According to SCAN, Sr₂RhZn (Amm2) (remark: doubtful: it includes the strain energy of another functional's geometry) has a formation energy of -0.34 eV/atom.

According to OFR2, ScPdIn (Cmcm) (remark: doubtful: it includes the strain energy of another functional's geometry) has a formation energy of -0.72 eV/atom.